{"formula": "initially clean Mo(100) with 10.1 S atoms added per nm²", "case": "recoil ejection of Mo from the surface, single MD trajectory, 11.1 eV outward normal recoil of Mo (9 Mo-Mo, 4 Mo-S surface bonds, depth 1.56 Å below the top atom), cell area 0.79 nm², 0 K", "xc": "r²SCAN molecular dynamics", "maximum force opposing ejection of the Mo atom [eV/Å]": 5.49, "upward displacement of the Mo atom at maximum force [Å]": 0.77, "θ_exit (from the surface normal, as the Mo comes clear) [degrees]": 22, "kinetic energy of Mo parallel to the surface at the moment of escape [eV]": 0.16, "E_k(slab) when the Mo gets clear of the surface [eV]": 2.07, "Δr_max of the slab atoms as the ejected Mo comes clear [Å]": 0.26}